- PdCu2Ga8 (C2/m, #12): r²SCAN absorptive part of the interband relative permittivity at 3 eV 11, absorptive part of the interband relative permittivity at 5 eV 4.9
- ScHf3Te8 (R-3m, #166): r2SCAN+rVV10 absorptive part of the interband relative permittivity at 3 eV 4.3, absorptive part of the interband relative permittivity at 5 eV 8.6
- NiCu2Al3 (Cmmm, #65): r²SCAN absorptive part of the interband relative permittivity at 3 eV 14, absorptive part of the interband relative permittivity at 5 eV 8.6
- Rh3Ir (Cmmm): r²SCAN absorptive part of the interband relative permittivity at 0.5 eV 116, absorptive part of the interband relative permittivity at 0.75 eV 68, absorptive part of the interband relative permittivity at 1 eV 53, absorptive part of the interband relative permittivity at 1.25 eV 48, absorptive part of the interband relative permittivity at 1.5 eV 47, absorptive part of the interband relative permittivity at 2 eV 35
- ScMgPd (P-62m, #189): r²SCAN absorptive part of the interband relative permittivity at 3 eV 7.7, absorptive part of the interband relative permittivity at 5 eV 5.7
- Zr3Tc (Immm, #71): r²SCAN absorptive part of the interband relative permittivity at 0.5 eV 54, absorptive part of the interband relative permittivity at 0.75 eV 42, absorptive part of the interband relative permittivity at 1 eV 33, absorptive part of the interband relative permittivity at 1.25 eV 29, absorptive part of the interband relative permittivity at 1.5 eV 24, absorptive part of the interband relative permittivity at 2 eV 23
- RhCuZn3 (Cmcm, #63): r²SCAN absorptive part of the interband relative permittivity at 3 eV 11, absorptive part of the interband relative permittivity at 5 eV 7.6
- MgNi3Ga2 (P6/mmm, #191): r²SCAN absorptive part of the interband relative permittivity at 0.5 eV 75, absorptive part of the interband relative permittivity at 0.75 eV 43, absorptive part of the interband relative permittivity at 1 eV 35, absorptive part of the interband relative permittivity at 1.25 eV 29, absorptive part of the interband relative permittivity at 1.5 eV 20, absorptive part of the interband relative permittivity at 2 eV 12
- Y5Pd2Al4 (Pbam, #55): r²SCAN absorptive part of the interband relative permittivity at 0.5 eV 69, absorptive part of the interband relative permittivity at 0.75 eV 39, absorptive part of the interband relative permittivity at 1 eV 32, absorptive part of the interband relative permittivity at 1.25 eV 28, absorptive part of the interband relative permittivity at 1.5 eV 25, absorptive part of the interband relative permittivity at 2 eV 19
- SrZn6Al4 (P-6m2, #187): r²SCAN absorptive part of the interband relative permittivity at 3 eV 12, absorptive part of the interband relative permittivity at 5 eV 2.6
- Ti5MnRu4 (P4/mmm): r²SCAN absorptive part of the interband relative permittivity at 3 eV 28, absorptive part of the interband relative permittivity at 5 eV 13
- Rh2CrGa (I4/mmm, #139): r²SCAN absorptive part of the interband relative permittivity at 3 eV 16, absorptive part of the interband relative permittivity at 5 eV 8.9
- Pd4Pt5Sn4 (I4/m, #87): r²SCAN absorptive part of the interband relative permittivity at 3 eV 13, absorptive part of the interband relative permittivity at 5 eV 8.5
- ZnGaAl (Amm2): r²SCAN absorptive part of the interband relative permittivity at 0.5 eV 80, absorptive part of the interband relative permittivity at 0.75 eV 75, absorptive part of the interband relative permittivity at 1 eV 37, absorptive part of the interband relative permittivity at 1.25 eV 51, absorptive part of the interband relative permittivity at 1.5 eV 56, absorptive part of the interband relative permittivity at 2 eV 36
- TiCrRuGa (F-43m): r²SCAN absorptive part of the interband relative permittivity at 3 eV 33, absorptive part of the interband relative permittivity at 5 eV 9.5
- Zr2MoGe6 (C222, #21): r²SCAN absorptive part of the interband relative permittivity at 0.5 eV 49, absorptive part of the interband relative permittivity at 0.75 eV 38, absorptive part of the interband relative permittivity at 1 eV 37, absorptive part of the interband relative permittivity at 1.25 eV 31, absorptive part of the interband relative permittivity at 1.5 eV 26, absorptive part of the interband relative permittivity at 2 eV 29